Mg2K3F7 in I4/mmm by r2SCAN+rVV10 → shear modulus 35 GPa, E 89 GPa
CsHf3N4 in P-6m2 by r2SCAN → shear modulus 90 GPa, E 227 GPa
Na2BaMgP2O8 in P-3 by r2SCAN → shear modulus 52 GPa, E 130 GPa
In2Ba6O9 in I4/m by r2SCAN → shear modulus 29 GPa, E 75 GPa
Ti2ThO6 in C2/m by r2SCAN → shear modulus 69 GPa, E 182 GPa
Al4Si4C7 in R-3m by r2SCAN → shear modulus 157 GPa, E 371 GPa
BiSc4As3 in Pm-3m by r2SCAN+rVV10 → shear modulus 54 GPa, E 134 GPa
FeOF in Pmc21 by r2SCAN+U → shear modulus 32 GPa, E 81 GPa
LiNd3CuHfS4O28Te4 in P1 by r2SCAN+U → shear modulus 20 GPa, E 52 GPa
Mo2W3Mg4N10H2 in Cmcm by r2SCAN+rVV10 → shear modulus 178 GPa, E 430 GPa
NaBa7Bi3Te3 in R3 by r2SCAN+rVV10 → shear modulus 16 GPa, E 40 GPa
Pt3Co2Nb10 in Pmn2_1 by r2SCAN → shear modulus 95 GPa, E 248 GPa
SnMgNa2Si4O12 in C2 by r2SCAN → shear modulus 68 GPa, E 169 GPa
Cu3VO4 in R3c by r2SCAN+U → shear modulus 12 GPa, E 31 GPa
Pd13Ir3Sb16 in P-3m1 by r2SCAN → shear modulus 36 GPa, E 98 GPa
Ba3B14 in P4/mmm by r2SCAN+rVV10 → shear modulus 75 GPa, E 175 GPa
Nd24C2O35 in P-1 by r2SCAN → shear modulus 44 GPa, E 119 GPa
NbCuRb2Te4 in Fddd by r2SCAN+rVV10 → shear modulus 7 GPa, E 18 GPa
MgCa3Te4 in Cmmm by r2SCAN → shear modulus 27 GPa, E 66 GPa
Si2PNCl2 in P3 by r2SCAN → shear modulus 6 GPa, E 14 GPa
RuZr3Ba24O31S in Pmm2 by r2SCAN → shear modulus 35 GPa, E 91 GPa
Sc4KGeS4 in R-3m by r2SCAN → shear modulus 46 GPa, E 114 GPa
Ta12MoO33 in C2 by r2SCAN → shear modulus 79 GPa, E 209 GPa
NiSc2Si6 in Cmmm by r2SCAN → shear modulus 80 GPa, E 192 GPa
CrCa2N3 in P-1 by r2SCAN → shear modulus 54 GPa, E 140 GPa
BeCu7Ge in Cm by r2SCAN → shear modulus 45 GPa, E 122 GPa
Hf4NbC4N in Cm by PBEsol → shear modulus 203 GPa, E 486 GPa
AlScSr2Li2N4 in P2_1 by r2SCAN → shear modulus 58 GPa, E 144 GPa
ScPd2 in P6222 by r2SCAN+rVV10 → shear modulus 26 GPa, E 73 GPa
ThRh3Au2 in P-3m1 by r2SCAN → shear modulus 50 GPa, E 136 GPa
PrB4 in P4/mbm by r2SCAN → shear modulus 160 GPa, E 370 GPa
ZrGe8Si3Se24 in C2 by r2SCAN+rVV10 → shear modulus 13 GPa, E 32 GPa